Task: estimate the r²SCAN result for brittle cleavage parallel to the (11-20) crystallographic plane of Be in P6<sub>3</sub>/mmc (cut between atomic planes 1.13 Å apart).
Answer: rigid decohesion energy at an opening of 1.05 Å 2.915 J m⁻², rigid decohesion energy at an opening of 1.4 Å 3.589 J m⁻², rigid decohesion energy at an opening of 1.9 Å 4.071 J m⁻², rigid decohesion energy at an opening of 2.6 Å 4.332 J m⁻², rigid decohesion energy at an opening of 3.6 Å 4.458 J m⁻² and rigid separation energy in the large-separation limit 4.517 J m⁻²

Q: What does transition-state theory on r2SCAN+rVV10 give for the reaction Si-O + HF → Si-F + H-O of one molecule with one Si-O bond in fluorosilicate glass (SiOF) with 7 atomic percent fluorine (model composition Si<sub>36</sub>F<sub>8</sub>O<sub>68</sub>) (at one 1.62 Å bond picked for a low transition state, with the attacked Si bonded to 1 F and 3 O, and the leaving O to 2 Si at an angle of 122° to the bond) (remark: not checked against measurements; the glass is a bond-switching model; the attacked bond doesn't fully break; no tunnelling or back reaction)?
A: The log10 of the frequency factor in s⁻¹ at 900 °C, zero-point term included is 12.5.

Task: estimate the RPBE//r2SCAN+rVV10 result for the etch step (*Si)SiCl3 → *SiCl + SiCl2(g) (SiCl2 leaving; once the site has reacted with 2 HCl) on Cl-terminated Si(111) with one Cl per top-layer Si atom (1.15 nm² cell) (remark: not checked against measurements; includes the strain of a crowded layer).
Answer: reaction energy with the products still adsorbed -1.10 eV

Q: What does r²SCAN give for interstitial H in non-crystalline In-Ga oxide of metal ratio In:Ga = 1:5 (charge -1, as a hydroxyl whose O is bonded to Ga at 1.96 Å, Ga at 2.20 Å, In at 2.34 Å, with the next O 2.09 Å from H) (remark: a learned potential made the glass; this method's wavenumbers just missed their lab check)?
A: The ν_O-H (harmonic) is 3659 cm⁻¹, the length of the O–H bond is 0.970 Å and the Bader net charge on hydrogen is 0.59 e.

Q: What does DD-PBE0 give for nitrogen substituting for oxygen in amorphous indium zinc oxide with In:Zn = 2:1 (at an O site originally bonded to Zn at 2.09 Å, In at 2.15 Å, In at 2.17 Å, In at 2.21 Å) (remark: a learned potential made the glass; not checked against measurements, and a related check on crystals missed; one site in one model)?
A: The energy of reaction of ½N<sub>2</sub> with the oxygen vacancy of charge +2 to give a filled site of charge -1 (Fermi level at the bottom of the conduction band, negative if energetically favourable) is 0.44 eV.

Task: estimate the transition-state theory on HSE06-D3(BJ)//r2SCAN+rVV10 result for (cyclopentadienyl)tris(dimethylamido)hafnium adsorbed on a full inhibitor layer of butanoic acid (bound by nPrCOOH + OH* → C4H7O2* + H2O; 5.0 per nm²) on a-HfO<sub>2</sub> (6.7 OH/nm²) (1.19 nm² cell) (remark: not checked against measurements; one patch of a glass that a learned potential made; with estimated vibrations).
Answer: Arrhenius E<sub>des</sub> for intact molecular desorption at 250 °C 0.66 eV, base-10 logarithm of the rate constant for desorption of the intact molecule in s⁻¹ at 150 °C 11.2 and base-10 logarithm of the rate constant for desorption of the intact molecule in s⁻¹ at 250 °C 12.8

Task: estimate the r2SCAN on r2SCAN+rVV10 geometries result for a surface Ru atom (bonded to H and 9 Ru, and to C of the adsorbate; level with the adsorbate-free surface's top heavy atom; one of 2 alike) beside the adsorbed product of the step Et* → CH2=CH2* + H* (earlier: Et is adsorbed alone) on clean (0001) surface of ruthenium (coverage 0.99 per nm²) (remark: the product may have lower forms).
Answer: ground-state Bader charge of Ru 0.03 e and Bader charge on core-ionised Ru, counting the hole's positive charge -0.24 e

Q: What does scalar-relativistic Hartree-Fock give for an isolated neutral Ru–Cd atom pair (lowest electronic state found, head-on collision, by centre-of-mass energy) (remark: not checked against measurements)?
A: The r<sub>min</sub> at 1 eV is 2.387 Å, the r<sub>min</sub> at 3 eV is 2.119 Å, the r<sub>min</sub> at 10 eV is 1.817 Å, the r<sub>min</sub> at 30 eV is 1.522 Å, the r<sub>min</sub> at 100 eV is 1.200 Å and the r<sub>min</sub> at 300 eV is 0.937 Å.